Calculated properties

Q: What does r2SCAN give for Ra2CmTaO6 (Fm-3m)?
A: The average Bader volume of Ra is 26.2 Å^3, the mean Bader volume per curium atom is 16.4 Å^3, the average Bader volume of Ta is 8.9 Å^3 and the average Bader volume of O is 14.1 Å^3.

Q: What does r2SCAN give for MnNiRhPt (Pmmm)?
A: The average Bader volume of Mn is 9.7 Å^3, the average Bader volume of Ni is 10.8 Å^3, the average Bader volume of Rh is 15.4 Å^3 and the average Bader volume of Pt is 17.8 Å^3.